Computed values

| formula | theory | remark | shortest interatomic distance to Si at the top of the lowest hopping barrier [Å] | adatom height at the transition state of the easiest hop, relative to the clean surface's outermost atom [Å] | QTAIM (Bader) charge at the saddle point of the lowest-barrier hop [e] | abs(m$_{s}$) of the adatom from Hirshfeld partitioning, saddle point of the lowest-barrier hop [μ_B] |
|---|---|---|---|---|---|---|
| single Al adatom on Si(100)-(2×1):H (1 H per Si dimer atom) | r²SCAN+rVV10 | may depend on the cell and k-mesh | 2.71 | -0.82 | 0.72 | 0.00 |